[PET-OMat-S (machine-learned potential)] PbGe3STeSe2 (Pm, #6) (remark: doubtful: it includes the strain energy of another functional's geometry): mixing energy relative to PbGe3SSe3 and PbGe3STe3 in the Pm structure = -3.199 meV atom⁻¹